DFT results

| Formula | Space group | System | Functional | Remark | Result |
|---|---|---|---|---|---|
| NbTaSi2C4 | P3m1 | - | BEEF-vdW | - | electronic DOS in a window of about ±0.2 eV centered on the Fermi energy 0.390 states/eV per atom |
| SnHg4Se2Te3 | R3m | - | DFT-LDA | - | electronic DOS in a window of about ±0.2 eV centered on the Fermi energy 0.292 states/eV per atom |
| tetragonal AlGa₂Sb₃ | #119 | uniaxial strain ε = +2.4% along [100] | OFR2 | - | cell volume per atom 28.9 Å³ per atom |
| rhombohedral In₃Ga₂AsBi₄ | #160 | - | PET-MAD-S 1.6 (machine-learned potential) | - | cell volume per atom 33.8 Å³ per atom |
| tetragonal NiPdGe | #129 | -0.75% (110) biaxial strain | r2SCAN meta-GGA | - | cell volume per atom 13.4 Å³ per atom |
| rhombohedral MgCaPH | #166 | - | SOGGA11 | - | enthalpy of formation -0.84 eV per atom |
| tetragonal GaAlBaTe₄ | #111 | - | r2SCAN meta-GGA | - | enthalpy of formation -1.02 eV per atom |
| orthorhombic RuW₂MoCN | #44 | - | HSE06 hybrid DFT | - | electronic DOS in a window of about ±0.4 eV centered on the Fermi energy 0.317 states/eV per atom; ΔE_mix vs. Imm2 Mo₃RuCN and Imm2 W₃RuCN -14.21 meV atom⁻¹ |
| cubic Al₂CoFe | #225 | at 5 GPa | BEEF-vdW | - | lowest zone-centre optic mode frequency (negative when imaginary) 253.8 1/cm |
| tetragonal CaK₂GeO₄ | #82 | - | DFT (PBEsol) | - | elastic modulus C33 37.45 GPa; elastic modulus C44 23.02 GPa; Voigt-Reuss-Hill Poisson ratio ν_VRH 0.355; longitudinal sound velocity vl (polycrystalline) 4.535 km s⁻¹; isotropic aggregate VS 2.150 km s⁻¹; θD from the mean sound velocity 277.9 K |
| tetragonal SnHfO₄ | #88 | - | vdW-DF-cx | doubtful: the cell and its end members may not have kept one structure | ΔE_mix vs. P42/nmc HfO₂ and P42/nmc SnO₂ -13.58 meV atom⁻¹ |
| orthorhombic CuNi | #38 | - | r²SCAN+rVV10 | - | total magnetic moment per atom 0.20 Bohr magnetons per atom |
| In2Ga2AsSb3 | Pmm2 | +1% biaxial strain in the (100) plane | r2SCAN meta-GGA | - | cell volume per atom 30.8 Å³ per atom |
| tetragonal SnZnNiCo | #119 | at the lattice parameters of CoNiZnGe | HSE12s | - | computed bandgap energy 0.00 eV |
| rhombohedral ordered BaS₀.₅Se₀.₅ | #160 | at the lattice parameters of Sr₂SSe | OFR2 | - | computed bandgap energy 1.89 eV |
| L12 Ni₃Si | - | under +4.5% shear between [110] and [001] | r2SCAN meta-GGA | - | mean distance to the closest neighbouring atom 2.411 angstrom; minimum distance from Si to its nearest neighbors 2.411 angstrom; maximum first-shell Si–neighbour separation r_max 2.489 angstrom |